When BaGe3P2S4 (P1, no. 1) is calculated with r²SCAN+rVV10, the density is 3.88 g/cm³, the energy above competing phases is 126 meV/atom and the cohesive energy is 4.02 eV/atom.
We ran r²SCAN+rVV10 on Bi3HgMg2Cs3 (Pmmn, no. 59) and found that its density is 6.26 g/cm³, its energy above competing phases is 30 meV/atom and its cohesive energy is 2.13 eV/atom.
We ran DFT (r2SCAN) on BaK2GeS4 (C2, no. 5) (ISPIN = 1) and found that its formation energy is -1.41 eV/atom.
When Cr2Ru2C (P-3m1) is calculated with DFT (r2SCAN), the density is 9.36 g/cm³, the energy above competing phases is 70 meV/atom, the cohesive energy is 5.37 eV/atom and the states at Fermi level is 0.80 per eV per atom.
When CdAgLiO2 (C2/m, no. 12) is calculated with hybrid DFT (HSE06), the calculated least direct gap is 2.13 eV.
When defect chalcopyrite Al2HgSe4 is calculated with hybrid DFT (HSE06), the calculated band gap is 2.41 eV.
When TaYC2 (R-3m, no. 166) is calculated with DFT (PBE), the density is 9.25 g/cm³, the energy above competing phases is -27 meV/atom, the cohesive energy is 7.52 eV/atom and the states at Fermi level is 0.17 per eV per atom.
We ran DFT (r2SCAN) on Na4Cu3MnO12 (P1, no. 1) and found that its magnetic moment is 0.10 μB/atom.
When Li2GeO3 (C2/c) is calculated with DFT (r2SCAN), the formation energy is -2.08 eV/atom.
We ran r²SCAN+U+rVV10 on InTiCl3 (C2/c) and found that its largest atomic moment is 1.48 μB and its magnetisation is 0.00 T.
When TaScSr2O6 (C2/m, no. 12) is calculated with hybrid DFT (HSE06), the volume is 13.1 Å³/atom.
We ran DFT (r2SCAN) on EuNaPO4 (P-3m1, no. 164) and found that its volume is 13.1 Å³/atom.
We ran r²SCAN+rVV10 on Tl2Ag3InTe4 (P-3m1) and found that its volume is 30.2 Å³/atom.
When Tl4GaCl5 (I4) is calculated with DFT (PBE), the volume is 33.9 Å³/atom.
When FeKGeO4 (P63, no. 173) is calculated with DFT (r2SCAN), the density is 3.36 g/cm³, the energy above competing phases is 18 meV/atom and the cohesive energy is 4.80 eV/atom.
When Tl2Cu5O8 (Immm) is calculated with DFT (r2SCAN), the density is 6.70 g/cm³, the energy above competing phases is 122 meV/atom and the cohesive energy is 3.73 eV/atom.
We ran r²SCAN+U on ScFeLi2O4 (Imma, no. 74) and found that its gain of a non-collinear order over the lowest collinear one is 0.0 meV per magnetic atom, its gain of a non-collinear order with the crystal held is 0.0 meV per magnetic atom, its gain of a non-coplanar order over the lowest flat or collinear one is 0.0 meV per magnetic atom, its gain of the lowest order found, collinear or not, over the try's own is 0.0 meV per magnetic atom, its net moment per magnetic atom with spins free to turn is 0.00 μB and its magnetisation with spins free to turn is 0.00 T.
We ran r²SCAN+rVV10 on Rb2CuVSe4 (Fddd) and found that its magnetic moment is 0.00 μB/atom.
We ran DFT (PBE) on TiGa2O5 (Cmcm, no. 63) and found that its calculated least direct gap is 2.88 eV.
We ran r²SCAN+rVV10 on CsLuSe2 (P63/mmc) and found that its energy to give off solid Se is 3.93 eV per Se atom and its mass that the first step gives off as Se is 22.6 %.
We ran hybrid DFT (HSE06) on CuAgBr2 (P-42m, no. 111) and found that its calculated least direct gap is 2.23 eV.
We ran DFT (r2SCAN) on TaRb2IBr6 (Fd-3m, no. 227) and found that its formation energy is -1.33 eV/atom.
We ran DFT (r2SCAN) on PtCo4P (P3m1, no. 156) and found that its volume is 11.7 Å³/atom.
When CdEu4S5 (I4/m, no. 87) is calculated with DFT (PBE), the volume is 25.1 Å³/atom.
We ran the learned potential PET-MAD, at its own relaxed structure and not DFT's on KAuSb (Cmcm) and found that its volume in a learned potential, at its own relaxed structure is 34.48 Å³ per atom, its formation energy in a learned potential, at its own relaxed structures is -0.453 eV per atom and its energy above rivals in a learned potential, at its own relaxed structures is 37 meV per atom.
We ran r²SCAN+rVV10 on ReTlSe2 (R3, no. 146) and found that its volume is 27.6 Å³/atom.
When LuYb4NaO6 (C2/m, no. 12) is calculated with DFT (r2SCAN), the density is 10.20 g/cm³, the energy above competing phases is 47 meV/atom, the cohesive energy is 5.66 eV/atom and the states at Fermi level is 0.28 per eV per atom.
We ran PET-MAD on WNbTlO6 (Ima2, no. 46) (temperature: 1200) and found that its mean linear thermal expansion from 300 K to 1200 K in dynamics under a universal potential is 3.5 10⁻⁶/K.
We ran DFT (r2SCAN) on TiScAs2 (R-3m, no. 166) and found that its calculated band gap is 0.00 eV.
We ran DFT (r2SCAN) on AlBe2SbO6 (C2, no. 5) and found that its shear modulus is 118.9 GPa and its Young's modulus is 293 GPa.
We ran DFT (PBE) on Nb3CsSb5 (P6/mmm, no. 191) and found that its magnetic moment is 0.00 μB/atom.
We ran r²SCAN0 on LuRb3Br6 (R3, no. 146) and found that its volume is 40.5 Å³/atom.